crystal, symmetry, functional, lattice parameter along the a axis [Å], unit-cell parameter c [Å]
ordered Ga0.5Al0.5P, P3m1, DFT-PBEsol, 3.846, 18.99